Calculated properties

[DFT (PBE)] ordered Mg₀.₅Zn₀.₅Te₀.₆₂₅Se₀.₃₇₅ (No. 6): density = 4.357 g cm⁻³, mean nearest-neighbour distance = 2.612 Å, a-axis length = 7.524 Å, lattice parameter b = 4.353 Å, c-axis lattice parameter = 14.36 Å, ∠(a, c) of the conventional cell = 90.02 deg
[r2SCAN meta-GGA] Mo₃CrN₄ (No. 187), substitutional Cu impurity at the Cr site, 1 of 4 replaced: ΔE_sub = 2.19 eV
[optB86b-vdW] ZrSeTe (P3m1) (remark: doubtful: it includes the strain energy of another functional's geometry): E_form = -1.13 eV/atom
[r2SCAN meta-GGA] Zr₂Rh₂BiSb (No. 160), substitutional Pb impurity at the Bi site, 1 of 4 replaced (remark: doubtful: it includes the strain energy of another functional's geometry): ΔE_sub = 0.83 eV
[SevenNet-l3i5 (machine-learned potential)] LiAg₃Mg₂C₄O₁₂ (No. 1): G_Hill = 17.11 GPa, Young's modulus E in the Hill approximation = 47.04 GPa, highest Γ-point phonon frequency of the simulation cell = 1447 cm-1, Voigt-Reuss-Hill Poisson ratio ν_VRH = 0.374, longitudinal wave speed cL in a polycrystal = 4.564 km s⁻¹, transverse acoustic velocity vT in polycrystalline form = 2.045 km s⁻¹
[DFT (PBEsol)] zirconium mononitride(10-10) (No. 194), 8.3-Å-thick slab: work function = 4.00 eV; vs measured: ZrN (Fm-3m): work function = 3.9 eV
[PBE+D3(BJ)] NbW₃S₈ (No. 25), neutral vacancy on the W sublattice (site 3 of 3), cell size N_atoms = 24: electronic density of states near the Fermi level (within about 0.4 eV) = 0.556 states/eV per atom
[DFT-LDA] ordered Mg₀.₅Hg₀.₅Se (No. 156): a-axis length = 4.250 Å, c-axis lattice parameter = 6.852 Å
[r2SCAN meta-GGA] ordered In₀.₂₅Ga₀.₅Al₀.₂₅Sb₀.₂₅As₀.₇₅ (No. 8): average distance d_avg from Sb to the 4 nearest atoms = 2.643 Å, average distance d_avg from As to the 4 nearest atoms = 2.528 Å
[DFT-LDA] TiTaRu₂ (No. 123): electronic density of states near the Fermi level (within about 0.2 eV) = 0.787 states/eV per atom, mean magnitude of the group velocity on the Fermi surface = 3.443 10⁵ m/s
[PBE+D3] Ag (R-3m), (0001) surface, 7.0 Å film (remark: doubtful): electronic density of states near the Fermi level (within about 0.2 eV) = 0.305 states/eV per atom
[r2SCAN meta-GGA] NbWS4, neutral S vacancy (next to 2 Nb and 1 W) in a sheet, 36-atom cell (remark: doubtful): work function = 6.01 eV